We ran DFT-HSE06 on Y on Al's site next to a vacancy of N in wurtzite AlN in P63mc (charge -2, spin 1/2, about Cs symmetry) and found that its total spin-up minus spin-down population of the Al atoms is 0.50 electrons, its total spin-up minus spin-down population of the N atoms is 0.24 electrons and its total spin-up minus spin-down population of the Y atoms is 0.26 electrons.